compound & space group & case & theory & remark & result \\
\hline
Nb3Ir & Pm-3n, No. 223 & uniaxial strain ∥ [111]: -0.5% & PET-OMAD-S (machine-learned potential) & - & strain energy 0.212 meV/atom; axial stress under uniaxial loading (tensile positive) -0.894 GPa \\
CrTe5 & Cmcm, No. 63 & - & rVV10 & - & total magnetic moment per atom 0.3 μB per atom \\
ZrMnO4 & P21/c, No. 14 & at 6 gigapascals & DFT (PBEsol) & - & total magnetic moment per atom 0.0 μB per atom \\
Mn2CoSn3 & Cmmm, No. 65 & - & TASK & - & total magnetic moment per atom 1.3 μB per atom \\
AgNCO & Pm, No. 6 & Pm-ordered, unlike-pair fraction 100% & r²SCAN+D3(BJ) & - & average volume per atom 14 Å³ per atom \\
Mg2GaN & R-3m, No. 166 & - & DFT (PBEsol) & - & bulk modulus K 66 GPa \\
Li4TiS4 & I-42m, No. 121 & - & WC & - & bulk modulus K 25 GPa \\
Cd8Cu & C2/m, No. 12 & - & PET-OMat-S (machine-learned potential) & - & minimum optical phonon frequency ω_min at the Γ point (imaginary modes negative) 15.05 cm-1 \\
ZrAu4 & I4/m, No. 87 & (001) biaxial strain, ε_∥ = +2%, ε_⊥ = 0 & HSEsol+SOC & - & calculated bandgap 0.0 eV \\
HfTa5Si4 & P4/m, No. 83 & - & DFT (PBEsol) & - & average volume per atom 16 Å³ per atom \\
WRuNiSi3 & R3m & - & LAK & doubtful: it includes the strain energy of another functional's geometry & E_f -0.1 eV atom⁻¹ \\
In6WO12 & R-3, No. 148 & (10-10) biaxial strain, ε_∥ = +2.4%, ε_⊥ = 0 & MACE-MPA-0 (machine-learned potential) & - & strain energy 15.24 meV/atom; direction-averaged in-plane stress σ_ip (positive for tension) 7.406 GPa \\
KNaTlPO4 & I-4, No. 82 & - & DFT (LDA) & - & calculated bandgap 3.4 eV \\
Hf3Ta2RuN6 & P3m1, No. 156 & - & DFT (r2SCAN) & - & average volume per atom 11 Å³ per atom \\
Hf3TeSeS4 & - & isolated sheet & DFT (r2SCAN) & - & hole effective mass (harmonic mean over directions) 0.266 m0 \\
Fe2Ru9Cu & P4/mmm & -0.75% biaxial strain in the (001) plane & v2-sregTM & - & density of states N(E) averaged over approximately E_F ± 0.4 eV 1.086 states/eV per atom; spin polarization near E_F -3.46 %; highest spin magnetic moment among all atomic sites 1.665 μ_B \\